First-principles data

* a-InGaZnO4 at a low density of 5.53 g/cm³, O atom (of a hydroxyl; neighbours Ga at 1.91 Å (which has 5 O), In at 2.18 Å (5 O); H at 0.973 Å; 0.97 Å from the defect) at interstitial H (charge -1; as a hydroxyl; nearest metals Ga at 2.4 Å, In at 2.8 Å, In at 2.8 Å, Ga at 2.9 Å and Zn at 2.9 Å): LAK on r²SCAN geometries (remark: such values missed their lab check; a learned potential made the glass; it may ionize in a larger cell; metals trap two of the electrons, and in HSE06 such forms are almost never as stable as charge +1; includes a lasting rearrangement of the glass) ¹⁷O quadrupole coupling C_Q (eQV_zz/h) -6.58 MHz, quadrupolar asymmetry parameter η_Q 0.48
* In-Ga-Zn oxide (amorphous, 1:2:1 metal atomic ratio), O atom (bonded to 1 In and 3 Zn; 2.60 Å from the defect) at an O vacancy holding one H (charge +1; as H on metal; the missing O was bonded to 1 In, 2 Ga and 1 Zn; nearest metals Ga at 1.8 Å, Ga at 2.1 Å, In at 2.2 Å, Zn at 2.4 Å and Zn at 3.6 Å): r2SCAN (remark: such values missed their lab check; a learned potential made the glass; the sign means little, as η is near 1) ¹⁷O quadrupole coupling C_Q (eQV_zz/h) -0.79 MHz, quadrupolar asymmetry parameter η_Q 0.93